At the rev-vdW-DF2 level, epsilon-HfH2 shows a minimum Hf-Hf distance of 3.263 Å, a minimum H-H distance of 2.143 Å and a shortest H-Hf interatomic distance of 2.043 Å.
At the r2SCAN level, the (21-31) twin boundary in hcp Hf (remark: may depend on the cell's size; the boundary is a wide layer) shows a shortest Hf-Hf distance of 2.79 Å.
At the r2SCAN level, the (210) twin interface in monoclinic HfO2 (remark: a lower structure may exist) shows a shortest Hf-Hf distance of 3.12 Å, a shortest Hf–O separation of 1.94 Å and a shortest O-O distance of 2.41 Å.
According to r2SCAN, the Σ21 (4-21)[11-2] symmetric tilt grain boundary in rock-salt HfN has a minimum Hf-Hf distance of 2.93 Å, a d_min(Hf-N) of 2.12 Å and a minimum N-N distance of 2.93 Å.